Computed values

crystal; symmetry; system; theory; remark; formation energy [eV]
ordered Mg0.5Zn0.5O; Cm; neutral Mg vacancy (site 3 of 4), 32-atom cell, from the pure elements; LDA; doubtful: it includes the strain energy of another functional's geometry; 8.90